Computed values

## In2PAs (Pmn21)
MACE-MPA-0+D3(BJ) (machine-learned potential) results
formation energy from the elements: -0.18 eV/atom

## Cu2HfSe4Tl2 (C2/m)
PET-OMAD-S (machine-learned potential) results
formation energy from the elements: -0.64 eV/atom

## Ba2CaO6Ta (C2/m)
GGA-PBEsol results
formation energy from the elements: -2.88 eV/atom

## GeMnPt (P-6m2)
r²SCAN results
formation energy from the elements: -0.46 eV/atom

## Na2PdH4 (I4/mmm)
LDA results
remark: doubtful: it includes the strain energy of another functional's geometry
formation energy from the elements: -0.34 eV/atom

## Cu4MgSc (F-43m)
AM05 results
formation energy from the elements: -0.23 eV/atom

## BaSb2Th (R-3m)
r2SCAN+SOC results
remark: doubtful: it includes the strain energy of another functional's geometry
formation energy from the elements: -1.29 eV/atom

## S2SeTe2Zn5 (I-4m2)
r²SCAN results
formation energy from the elements: -0.75 eV/atom

## Au3BiSn3 (R-3)
r²SCAN results
formation energy from the elements: 0.00 eV/atom

## As3CuSn2 (Cc)
optPBE-vdW results
remark: doubtful: it includes the strain energy of another functional's geometry
formation energy from the elements: -0.04 eV/atom

## Hf2N4TiZr (P3m1)
SOGGA results
remark: doubtful: it includes the strain energy of another functional's geometry
formation energy from the elements: -1.88 eV/atom

## Li2Rb2STe3Zn2 (C2)
MACE-MPA-0 (machine-learned potential) results
formation energy from the elements: -0.93 eV/atom